r²SCAN on HSE06 geometries predicts that Li on Ga's site next to Zn on Ga's site in beta-Ga2O3 (C2/m) (charge 0, spin 1/2, on the Ga site with 4 O at a mean 1.84 Å and the Ga site with 4 O at a mean 1.84 Å, about C1 symmetry, nucleus: Ga with 6 O at 1.96 to 2.09 Å, 3.28 Å from the atom with the most spin) (remark: the sign means little, as η is near 1) has a quadrupole coupling eQVzz/h of ⁶⁹Ga of -13.0 MHz.

PBEsol on HSE06 geometries predicts that a vacancy on the Ga sublattice paired with Mn incorporated on the Ga sublattice in gallium mononitride (charge +1, spin 2, about C1 symmetry, nucleus: Ga with 4 N at 1.93 to 1.95 Å, 5.17 Å from the atom with the most spin) (remark: a state with opposed spins is lower; the ground state is unsure) has a quadrupole coupling eQVzz/h of ⁶⁹Ga of 8.77 MHz and a net spin on the atom (in its Voronoi cell) of 0.000 electrons.